First-principles data

| Crystal | Case | Functional | Remark | Nuclear quadrupole interaction constant C_Q(¹¹⁵In) [MHz] | EFG asymmetry parameter η |
|---|---|---|---|---|---|
| underdense amorphous InGaZnO4 of density 4.75 g/cm³ | In atom (with a share of the trapped electrons; neighbours O at 2.24, 2.25, 2.44 and 2.63 Å; nearest metal Ga at 3.15 Å; 3.74 Å from the defect) at an O vacancy holding one H (charge -1; as H on metal; the missing O was bonded to 2 In and 1 Ga; nearest metals Ga at 1.7 Å, In at 2.6 Å, Ga at 3.2 Å, Zn at 3.3 Å and In at 3.5 Å) | r2SCAN | such values missed their lab check, which had only other elements; a learned potential made the glass; it may ionize in a larger cell; metals trap two of the electrons, and in HSE06 such forms are almost never as stable as charge +1 | 188 | 0.74 |